First-principles data

* Ca2La3Si3O13 (P63/m, No. 176): r²SCAN average Ca Bader charge 1.65 e, average La Bader charge 2.24 e, average Si Bader charge 3.30 e, average O Bader charge -1.53 e
* Hf4C2TeSe (P-6m2): r²SCAN cell volume per atom 16.7 Å^3/atom
* (NH4)2Mg3(SO4)3(OH)2·2H2O (Cmc21, No. 36): r2SCAN+rVV10 average N Bader charge -1.16 e, average H Bader charge 0.55 e, average Mg Bader charge 1.78 e, average S Bader charge 4.10 e, average O Bader charge -1.44 e
* Ac2Ni2In (Cmmm): r²SCAN heat of formation -0.37 eV per atom
* Sr2MgAu4Sn3 (P-4m2, No. 115): r²SCAN Sr 4d partial density of states at the Fermi level per eV per Sr atom 0.58, Au 5d partial density of states at the Fermi level per eV per Au atom 0.092, Sn 5s partial density of states at the Fermi level per eV per Sn atom 0.039, Sn 5p partial density of states at the Fermi level per eV per Sn atom 0.51
* Sc2ZrGa (P4/mmm, No. 123): r²SCAN intensity reflection coefficient at 450 nm 49 %, intensity reflection coefficient at 550 nm 51 %, intensity reflection coefficient at 633 nm 55 %, intensity reflection coefficient at 650 nm 55 %
* TiTa6W5 (Immm, No. 71): r²SCAN imaginary part of the interband dielectric function at 3 eV 18, imaginary part of the interband dielectric function at 5 eV 20
* α-LiSiON: r²SCAN Si 3p orbital occupancy per atom 1.1, occupied Si 3p band center relative to the valence band maximum -4.21 eV, O 2p orbital occupancy per atom 5.3, occupied O 2p band center relative to the valence band maximum -2.12 eV, N 2p orbital occupancy per atom 4.6, occupied N 2p band center relative to the valence band maximum -3.14 eV
* C4H4BrKN2O3 (P21/c, No. 14): r2SCAN+rVV10 shifted to the HSE06 gap refractive index extrapolated to infinite wavelength 1.69, optical dielectric constant 2.85, refractive index at 589 nm 1.72, long-wavelength refractive-index anisotropy 0.217, 589 nm birefringence 0.234, Abbe number V_d 34
* Ca3Pt2Zn9 (Immm, No. 71): r²SCAN density of states at the Fermi level 0.39 per eV per atom
* Sc4RhBi (P21/m, No. 11): r²SCAN calculated E_g (with SOC) 0.00 eV
* K3AuH2 (P21/m): r2SCAN+rVV10 electron DOS effective mass 1.0 m₀, effective DOS N_c (T = 300 K) 2.6e+19 per cm³, energy separation between the two lowest conduction bands 0.00 eV, effective mass (holes) 1.4 m₀, density-of-states mass m_d* for holes 5.9 m₀, valence band effective density of states N_v at room temperature 3.6e+20 per cm³